Computed values

With LDA, we obtain for rhombohedral NbSnPtTe6 (space group R3) (remark: doubtful: it includes the strain energy of another functional's geometry) a formation energy of -0.24 eV/atom.
With r2SCAN, we obtain for tetragonal SrLi2O2 (space group I41/amd) a formation energy of -2.23 eV/atom.